clean (0001) surface of ruthenium, surface Ru atom (bonded to 9 Ru, and to O and C of the adsorbate; level with the adsorbate-free surface's top heavy atom; one of 2 alike) beside intact adsorbed CoCp(CO)2, at a coverage of 0.99/nm²; r²SCAN on r²SCAN+rVV10 geometries (remark: at best metastable, as a reacted form is lower); Bader charge of Ru (ground state): 0.19 e; Bader charge of Ru (with the core hole, counting its charge): -0.12 e
zinc-blende-type GaN alloyed with Zr, with cation-site fractions of 6.25% Zr and 2.08% compensating vacancies, fully relaxed Ga44Zr3N48 supercell, one special quasi-random structure; DFT-PBEsol (remark: not checked against measurements); lattice constant a: 4.529 Å
diamond cubic Si (Fd-3m), B on Si's site next to Ga on Si's site, charge -1, spin 1/2, about C3v symmetry, nucleus: Si with 1 B at 2.05 Å and 3 Si at 2.39 to 2.40 Å, 2.05 Å from the atom with the most spin, mean of 3 alike; r²SCAN on HSE06 geometries (remark: probably depends on the cell's size; rough, as it's sensitive to the k-mesh; the isotropic part lacks core polarization); isotropic ²⁹Si hyperfine coupling a: 5.94 MHz; axial ²⁹Si hyperfine coupling b (A∥ = a + 2b): -1.33 MHz
W(110) with 3.5×10¹⁴ Cl/cm² on its terrace, etch step *WCl3 + *Cl → WCl4(g) (the W is an adatom, and takes Cl from the terrace), surface area of 1.13 nm² per cell; transition-state theory on RPBE//r²SCAN+rVV10 (remark: not checked against measurements; a higher saddle may lie on the way; the products lie above the transition state); log10 of the rate constant of crossing the barrier in s⁻¹ (25 °C): 1.6; log10 of the rate constant of crossing the barrier in s⁻¹ (250 °C): 6.5; log10 of the rate constant of crossing the barrier in s⁻¹ (600 °C): 9.1
InGaZnO4 (P2/m), F on O's site next to Li on Zn's site, Ga and Zn ordered in rows, charge +2, spin 1, on the O site with 3 In and 1 Zn at a mean 2.12 Å, about C1 symmetry, nucleus: Zn with 4 O at 1.93 to 1.99 Å, 2.55 Å from the atom with the most spin; PBEsol on HSE06 geometries; quadrupole coupling eQVzz/h of ⁶⁷Zn: -5.68 MHz; net spin on the atom (in its Voronoi cell): 0.028 electrons
gaseous Cu(C5H2F7N2)2 (C5H2F7N2 has SMILES N=C(C(F)=C([NH-])C(F)(F)F)C(F)(F)F), from the crystal with space group P21/c, 2 formula units per primitive cell; r²SCAN on an unrelaxed geometry taken from a crystal; energy of the S = 3/2 state relative to the S = 1/2 state: 190 kJ/mol
amorphous SiO2 with 4.1 OH per nm², carrying the product of O-H* + Mo(C6H6)2 → O-Mo(C6H6)(C6H6·H)*, H2 adsorbed, 1.45 nm² cell; rev-vdW-DF2//r²SCAN+rVV10 (remark: not checked against measurements; one patch of a glass that a learned potential made; the precursor's own reaction is doubtful; the slab has a lower form); molecular adsorption energy (negative if bound): -0.09 eV
hydrogenated amorphous silicon carbon nitride (SiCN:H) with 39 at.% H (model composition Si36N22C28H54), reaction Si-C + H2S → Si-SH + H-C of one molecule with one Si-C bond, at one 1.89 Å bond picked for a low transition state and for a low product, with the attacked Si bonded to 1 H, 1 N and 2 C, and the leaving C to 1 H and 3 Si at angles of 90°, 110° and 146° to the bond; PBE0-D3(BJ) on r²SCAN+rVV10 geometries (remark: barely checked against measurements; the glass is a bond-switching model; probably about 0.2 eV too low, to judge by coupled cluster on molecules); transition-state energy (relative to the free gas and the empty glass): 1.21 eV; activation barrier (from the molecule's lowest state beside the bond): 1.72 eV